Simulation summary

formula  system  functional  remark  result
Hf0.5Zr0.5O2 in the tetragonal P42/nmc structure with Be replacing 3.12% of the cations, charge-balanced by vacancies on 1.56% of the O sites  clamped to the polar phase's (111) plane at -2% biaxial strain, in its own lowest orientation, one quasi-random Zr16Hf15BeO63 cell  r2SCAN+rVV10  the tetragonal cell is distorted, and is tetragonal only on average  effective coordination number of O 3.2; mean bond length of O 2.107 Å
Be-substituted polar orthorhombic Hf0.5Zr0.5O2 with Be on 3.12% of cation sites and 1.56% of the O sites vacant to compensate it  stress-free, one quasi-random Zr16Hf15BeO63 cell  r2SCAN+rVV10  -  effective coordination number of O 3.2; mean bond length of O 2.105 Å
monoclinic HfO2, space group P21/c, with Y on 3.12% and Nb on 3.12% of cation sites  stress-free, one quasi-random Hf30YNbO64 cell  r2SCAN+rVV10  -  effective coordination number of O 3.4; mean bond length of O 2.126 Å
Hf0.5Zr0.5O2 in the tetragonal P42/nmc structure with La replacing 12.5% of the cations, charge-balanced by vacancies on 3.12% of the O sites  clamped to the polar phase's (111) plane at +2% biaxial strain, in its own lowest orientation, one quasi-random Hf14Zr14La4O62 cell  r2SCAN+rVV10  the tetragonal cell is distorted, and is tetragonal only on average  effective coordination number of O 3.2; mean bond length of O 2.163 Å
Ti-substituted Zn0.67Mg0.33O in the zinc blende structure, 2.08% of cation sites, charge-balanced by empty cation sites (2.08% of cation sites)  stress-free, one quasi-random Zn30Mg16TiO48 cell  r2SCAN+rVV10  -  effective coordination number of O 3.9; mean bond length of O 1.960 Å
Hf0.5Zr0.5O2 in the tetragonal P42/nmc structure with Gd replacing 6.25% of the cations, charge-balanced by vacancies on 1.56% of the O sites  clamped to the polar phase's (001) plane at -3% biaxial strain, in its own lowest orientation, one quasi-random Hf15Zr15Gd2O63 cell  r2SCAN+rVV10  -  effective coordination number of O 3.4; mean bond length of O 2.138 Å
antipolar Pbca Hf0.5Zr0.5O2 co-doped with 6.25% V on the cation sublattice and 3.12% N on the anion sublattice  stress-free, one quasi-random Hf15Zr15V2O62N2 cell  r2SCAN+rVV10  -  effective coordination number of O 3.4; mean bond length of O 2.132 Å; effective coordination number of N 1.0; mean bond length of N 1.624 Å
Si-alloyed polar Pca2₁ Hf0.5Zr0.5O2 with Si on 6.25% of cation sites  clamped to the polar phase's (001) plane at -1% biaxial strain, in its own lowest orientation, one quasi-random Hf15Zr15Si2O64 cell  r2SCAN+rVV10  -  effective coordination number of O 3.1; mean bond length of O 2.081 Å
monoclinic (P21/c) ZrO2 with La on 3.12% and Y on 3.12% of cation sites and compensating vacancies on 1.56% of O sites  stress-free, one quasi-random Zr30LaYO63 cell  r2SCAN+rVV10  -  effective coordination number of O 3.4; mean bond length of O 2.147 Å
Ge-alloyed polar Pca2₁ Hf0.5Zr0.5O2 with Ge on 6.25% of cation sites  (001) film at 0% biaxial strain, one quasi-random Hf15Zr15Ge2O64 cell  r2SCAN+rVV10  -  effective coordination number of O 3.2; mean bond length of O 2.110 Å
Sr-substituted polar orthorhombic Hf0.5Zr0.5O2 with Sr on 3.12% of cation sites and 1.56% of the O sites vacant to compensate it  (111) film at -3% biaxial strain, one quasi-random Zr16Hf15SrO63 cell  r2SCAN+rVV10  -  effective coordination number of O 3.3; mean bond length of O 2.115 Å
tetragonal P42/nmc phase of HfO2 with Y (6.25% of cation sites) and Sc (6.25% of cation sites), charge-balanced by vacancies on 3.12% of the O sublattice  stress-free, one quasi-random Hf28Y2Sc2O62 cell  r2SCAN+rVV10  the tetragonal cell is distorted, and is tetragonal only on average  effective coordination number of O 3.5; mean bond length of O 2.144 Å
Fe-substituted Pbca Hf0.5Zr0.5O2 (antipolar orthorhombic), Fe/(all cations) = 18.8%, compensating O vacancy site fraction = 4.69%  stress-free, one quasi-random Hf13Zr13Fe6O61 cell  r2SCAN+rVV10  -  effective coordination number of O 3.3; mean bond length of O 2.104 Å
Hf0.5Zr0.5O2 in the tetragonal P42/nmc structure with Ba replacing 6.25% of the cations, charge-balanced by vacancies on 3.12% of the O sites  clamped to the polar phase's (001) plane at +2% biaxial strain, in its own lowest orientation, one quasi-random Hf15Zr15Ba2O62 cell  r2SCAN+rVV10  the tetragonal cell is distorted, and is tetragonal only on average  effective coordination number of O 3.1; mean bond length of O 2.142 Å
tetragonal polymorph of ZrO2 (P42/nmc) with 3.12% of its cation sites taken by La and 3.12% by Ta  stress-free, one quasi-random Zr30LaTaO64 cell  r2SCAN+rVV10  -  effective coordination number of O 3.2; mean bond length of O 2.150 Å
O-deficient, Ga-doped monoclinic Hf0.5Zr0.5O2 (P21/c), 6.25% of cation sites holding Ga and 1.56% of O sites empty for charge neutrality  clamped to the polar phase's (001) plane at -1% biaxial strain, in its own lowest orientation, one quasi-random Hf15Zr15Ga2O63 cell  r2SCAN+rVV10  -  effective coordination number of O 3.4; mean bond length of O 2.113 Å
La/W co-doped orthorhombic Pbcn HfO2 with 6.25% La and 3.12% W on the cation sites  stress-free, one quasi-random Hf29La2WO64 cell  r2SCAN+rVV10  -  effective coordination number of O 2.8; mean bond length of O 2.078 Å
monoclinic (P21/c) Hf0.5Zr0.5O2 with La on 6.25% of the cation sites and compensating vacancies on 1.56% of the O sites  clamped to the polar phase's (001) plane at +3% biaxial strain, in its own lowest orientation, one quasi-random Hf15Zr15La2O63 cell  r2SCAN+rVV10  -  effective coordination number of O 3.3; mean bond length of O 2.145 Å
tetragonal polymorph of HfO2 (P42/nmc) with 3.12% of its cation sites taken by Al and 3.12% by V  stress-free, one quasi-random Hf30AlVO64 cell  r2SCAN+rVV10  the tetragonal cell is distorted, and is tetragonal only on average  effective coordination number of O 3.1; mean bond length of O 2.092 Å
Sc-substituted polar orthorhombic Hf0.5Zr0.5O2 with Sc on 6.25% of cation sites and 1.56% of the O sites vacant to compensate it  clamped to the polar phase's (111) plane at +1% biaxial strain, in its own lowest orientation, one quasi-random Hf15Zr15Sc2O63 cell  r2SCAN+rVV10  -  effective coordination number of O 3.4; mean bond length of O 2.140 Å
tetragonal P42/nmc phase of ZrO2 with La (6.25% of cation sites) and Gd (6.25% of cation sites), charge-balanced by vacancies on 3.12% of the O sublattice  stress-free, one quasi-random Zr28La2Gd2O62 cell  r2SCAN+rVV10  -  effective coordination number of O 3.4; mean bond length of O 2.175 Å
monoclinic (P21/c) Hf0.5Zr0.5O2 with Ca on 3.12% of the cation sites and compensating vacancies on 1.56% of the O sites  clamped to the polar phase's (001) plane at -2% biaxial strain, in its own lowest orientation, one quasi-random Zr16Hf15CaO63 cell  r2SCAN+rVV10  -  effective coordination number of O 3.4; mean bond length of O 2.115 Å
monoclinic ZrO2, space group P21/c, with Sc on 12.5% and Nb on 12.5% of cation sites  stress-free, one quasi-random Zr24Sc4Nb4O64 cell  r2SCAN+rVV10  -  effective coordination number of O 3.4; mean bond length of O 2.125 Å
Te-substituted Hf0.5Zr0.5O2 (monoclinic, P21/c) with a Te cation fraction of 3.12%  stress-free, one quasi-random Zr16Hf15TeO64 cell  r2SCAN+rVV10  -  effective coordination number of O 3.4; mean bond length of O 2.135 Å
Sc/Ta co-substituted Pca2₁ HfO2 (Sc on 6.25% of cation sites, Ta on 6.25% of cation sites)  stress-free, one quasi-random Hf28Sc2Ta2O64 cell  r2SCAN+rVV10  -  effective coordination number of O 3.4; mean bond length of O 2.123 Å
O-deficient, Zn-doped monoclinic Hf0.5Zr0.5O2 (P21/c), 3.12% of cation sites holding Zn and 1.56% of O sites empty for charge neutrality  clamped to the polar phase's (001) plane at 0% biaxial strain, in its own lowest orientation, one quasi-random Zr16Hf15ZnO63 cell  r2SCAN+rVV10  -  effective coordination number of O 3.4; mean bond length of O 2.129 Å
HfO2 in the centrosymmetric orthorhombic Pbcn structure with lanthanum and scandium substituting for 3.12% and 3.12% of the cations, respectively, and charge-balancing vacancies at 1.56% of the oxygen positions  stress-free, one quasi-random Hf30LaScO63 cell  r2SCAN+rVV10  -  effective coordination number of O 2.9; mean bond length of O 2.083 Å
Al-substituted Pbca Hf0.5Zr0.5O2 (antipolar orthorhombic), Al/(all cations) = 6.25%, compensating O vacancy site fraction = 1.56%  clamped to the polar phase's (111) plane at -3% biaxial strain, in its own lowest orientation, one quasi-random Hf15Zr15Al2O63 cell  r2SCAN+rVV10  -  effective coordination number of O 3.3; mean bond length of O 2.101 Å
O-deficient, Ga-doped monoclinic Hf0.5Zr0.5O2 (P21/c), 12.5% of cation sites holding Ga and 3.12% of O sites empty for charge neutrality  clamped to the polar phase's (001) plane at 0% biaxial strain, in its own lowest orientation, one quasi-random Hf14Zr14Ga4O62 cell  r2SCAN+rVV10  -  effective coordination number of O 3.3; mean bond length of O 2.104 Å
Lu,Ta co-doped antipolar orthorhombic Pbca HfO2 with 3.12% Lu and 3.12% Ta on the cation sites  stress-free, one quasi-random Hf30LuTaO64 cell  r2SCAN+rVV10  -  effective coordination number of O 3.4; mean bond length of O 2.130 Å
monoclinic ZrO2, space group P21/c, with La on 6.25% and Ta on 6.25% of cation sites  clamped to the polar phase's (001) plane at +2% biaxial strain, in its own lowest orientation, one quasi-random Zr28La2Ta2O64 cell  r2SCAN+rVV10  -  effective coordination number of O 3.3; mean bond length of O 2.141 Å
tetragonal P42/nmc phase of ZrO2 with Al (6.25% of cation sites) and Si (3.12% of cation sites), charge-balanced by vacancies on 1.56% of the O sublattice  stress-free, one quasi-random Zr29Al2SiO63 cell  r2SCAN+rVV10  the tetragonal cell is distorted, and is tetragonal only on average  effective coordination number of O 3.0; mean bond length of O 2.084 Å